DFT results

ωB97M-V//ωB97X-D3(BJ) gives the reactant complex of the gas-phase protolysis SiH(N(CH3)2)3 + HCl → SiCl(N(CH3)2)3 + H2 (singlet spin state) (remark: not checked against measurements) a H(298 K) − ΣH(free reactants, 298 K) of -34.5 kJ/mol. optB86b-vdW predicts that a bilayer of GaSe-type Ga2SSe (Se-Ga-Ga-S from the bottom) on PtSe2 sliding from AbC AccA to AbC BaaB stacking (site letters run upward, cations lowercase and anions uppercase, layers constrained to equal in-plane lattice constants) (remark: not checked against measurements) has a lattice parameter of 3.696 Å, a change in the electrostatic potential rise from the vacuum below to the vacuum above of -117.5 mV and a switchable out-of-plane polarization P_2D (half the absolute change in dipole per area) of 0.520 pC/m. HSE06-D3(BJ)//r²SCAN+rVV10 predicts that the ligand transfer O* + SOCl2 → O-SOCl* + Cl*, which hands Cl to a top Hf atom (originally bonded to 5 O) on bare amorphous HfO2 surface (surface area of 1.19 nm² per cell) (remark: not checked against measurements; one patch of a glass that a learned potential made; other bonds change too) has a reaction energy with the separated reactants as the zero of energy of -3.81 eV. r²SCAN+rVV10 predicts that the reaction CuCl2(PMe3)2* + 2 H* (on O) → Cu vacancy holding 2 H + CuCl2(PMe3)2(g) at a top Cu atom (originally bonded to 3 O) on clean CuO(111) surface (surface area of 1.39 nm² per cell) (remark: not checked against measurements; a state is an ion pair, not a neutral adsorbed molecule; a state may be metastable; an electron also moves, which the equation doesn't show; another spin state is close in energy; r2SCAN+rVV10 distorts this crystal's cell) has an energy cost of releasing the etch product from the surface into the gas phase of 2.52 eV. r2SCAN gives a Ga atom (bonded to 4 O; 1.98 Å from the defect) at an O vacancy (charge +2; the missing O was bonded to 2 Ga and 1 Zn; nearest metals Ga at 2.0 Å, Zn at 2.1 Å, Zn at 2.7 Å, Ga at 3.2 Å and Ga at 3.2 Å) in amorphous multicomponent oxide with In, Ga and Zn cations in a mole ratio of 2:3:1 (remark: not checked against measurements; a learned potential made the glass; includes a lasting rearrangement of the glass; without the cell's charged background, about 0.2 eV higher per unit of positive charge; with the core hole its sign may differ) an initial-state contribution to the Ga 1s binding energy shift from the average over Ga atoms in the defect-free film of 0.61 eV and an initial-state Ga 1s core-level binding energy shift relative to the same atom in the defect-free structure of 0.57 eV. r²SCAN+rVV10 gives the band of the bend of OH bonded to Si (mixed with the rock of CH3 bonded to C; the higher in wavenumber of 2 such; one mode per cell) at the reacting site after the step O-HfCl3* + tBuOH → O-HfCl2(OtBu)* + HCl (earlier: HfCl4 binds at O-H and loses Cl as HCl) on α-cristobalite SiO2(101) surface with 4.9 single silanol groups per nm² (in-plane cell area of 1.6 nm²) (remark: the product may have lower forms) a contrib. of named motion to band of 58 %. TASK gives Ga vacancy near the pseudomorphic In0.5Ga0.5As/InP(001) interface (In0.5Ga0.5As side of interface 1, depth 5.2 Å, 4 As first neighbours) (remark: one site in one model; a metastable level in HSE06; the defect moves or rebonds away from this site; a broken-symmetry spin state; the same calculation in HSE06 missed its lab check) a thermodynamic charge transition level ε(0/-1) referenced to the In0.5Ga0.5As valence band maximum of 0.17 eV. PBEsol gives (Ca, Hf)-codoped w-GaN with Ca on 8.33% and Hf on 8.33% of cation sites ((0001) thin film, in-plane biaxial strain +2%, one Ga40Ca4Hf4N48 quasirandom supercell, homogeneous ferroelectric switching along the path through the planar h-BN-like configuration) (remark: not checked against measurements) a ferroelectric switching barrier of 324.2 meV per formula unit, an energy of the polarization-reversed state with respect to the starting state, for a fixed dopant arrangement of 10.6 meV per formula unit and a half the switched polarization along c of 114.9 μC/cm2. TASK predicts that near-interface O interstitial in the m-HfO2(001)/a-SiO2 stack (2.3 Å into the monoclinic HfO2 from interface 2, bonded to 3 Hf at charge 0, bonded to 3 Hf at charge -2) (remark: one site in one model; shallow levels aren't counted; the defect moves or rebonds away from this site; its depth differs with its charge) has a stable charge q for EF at the VBM of monoclinic HfO2 of 0.00 e and a stable charge with the Fermi level at the CBM of monoclinic HfO2 of -2 e. HSE06 predicts that the Mn_{Ga}–Ca_{Ga} center in hexagonal GaN (charge 0, spin 3/2, about Cs symmetry, nucleus: Ga with 4 N at 1.92 to 1.97 Å, 3.23 Å from the atom with the most spin, mean of 2 alike) (remark: the sign means little, as η is near 1) has a ⁶⁹Ga quadrupole coupling constant of 16.6 MHz and an asymmetry parameter of the electric-field-gradient (EFG) tensor of 0.90. rev-vdW-DF2 predicts that an ordered monolayer of the sulfonic acid C8H18O3S (R-SO3H → RSO3* + H*, R = octyl, H* on a surface anion) on bare tetragonal SrTiO3(001), TiO2-ended (grafting density 2.2 molecules/nm², 2 per simulation cell) (remark: not checked against measurements) has a grafting energy per molecule from the vapour onto the ungrafted surface (favourable when negative) of -3.22 eV and an area-normalized reaction energy with respect to the uncoated substrate and the vapor (negative values favorable) of -7.1 eV/nm². PW6B95-D3(BJ)//ωB97X-D3(BJ) gives the gas-phase silylation Sc(Me-amd)3 + SiH4 → Sc(Me-amd)2(SiH3) + HMe-amd (HMe-amd: N,N'-dimethylacetamidine, Me-amd: N,N'-dimethylacetamidinate) (remark: not checked against measurements; the saddle lies below the separated products) a ΔH‡(298 K) relative to separated reactants on the singlet surface of 90.3 kJ/mol.